Relaxed structures from a DFT study of the reaction Ru(PF3)2* → Ru(PF3)* + PF3* on Ru/Si-terminated CsCl-type RuSi(110) precovered with 6.2 P per nm²

They can include metastable forms and reference structures, such as a clean host or a free molecule. Learned potentials proposed many of the starting structures, and made any amorphous part.

A slab (P6Ru32Si32), relaxed in rev-vdW-DF2 with the first 32 atoms held:
70
Lattice="10.1525 0 0 -3.3842 9.5719 0 0 0 25" pbc="T T F"
Ru 0.846 1.196 6
Si 3.384 1.196 6
Ru 5.922 1.196 6
Si 8.46 1.196 6
Si 0 3.59 6
Ru 2.538 3.59 6
Si 5.076 3.59 6
Ru 7.614 3.59 6
Ru -0.846 5.982 6
Si 1.692 5.982 6
Ru 4.23 5.982 6
Si 6.768 5.982 6
Si -1.692 8.375 6
Ru 0.846 8.375 6
Si 3.384 8.375 6
Ru 5.922 8.375 6
Si 0 0 8.072
Ru 2.538 0 8.072
Si 5.076 0 8.072
Ru 7.614 0 8.072
Ru -0.846 2.393 8.072
Si 1.692 2.393 8.072
Ru 4.23 2.393 8.072
Si 6.768 2.393 8.072
Si -1.692 4.786 8.072
Ru 0.846 4.786 8.072
Si 3.384 4.786 8.072
Ru 5.922 4.786 8.072
Ru -2.538 7.179 8.072
Si 0 7.179 8.072
Ru 2.538 7.179 8.072
Si 5.076 7.179 8.072
Ru 0.832 1.184 10.108
Si 3.339 1.199 10.137
Ru 2.563 3.58 10.118
Ru -0.85 5.994 10.102
Si 6.77 6.034 10.139
Ru 0.875 8.351 10.142
Ru 5.934 8.392 10.104
Ru 5.886 1.218 10.152
Si 8.463 1.187 10.176
Si 0.015 3.551 10.156
Si 5.073 3.588 10.184
Ru 7.566 3.619 10.157
Si 1.684 5.981 10.181
Ru 4.254 5.959 10.185
Si 3.414 8.347 10.185
Si -1.693 8.386 10.183
Ru 0.788 4.702 12.139
Si -1.692 4.793 12.093
Si 1.699 9.544 12.085
Ru 2.578 0.094 12.166
Ru -0.818 2.407 12.177
Si 6.825 2.369 12.216
Si 3.205 4.726 12.242
Si 0.023 7.163 12.24
Ru 7.596 7.154 12.176
Si 5.166 7.266 12.194
Ru 4.213 9.506 12.179
Si 0.016 0.014 12.319
Si 1.673 2.388 12.263
Ru 4.223 2.474 12.301
Ru 2.598 7.143 12.277
Ru 5.93 4.809 12.361
P 4.058 0.664 14.042
P -0.656 4.065 14.044
P 4.18 6.012 14.049
P 2.713 8.909 14.046
P 7.583 5.558 14.066
P 4.702 3.818 14.207
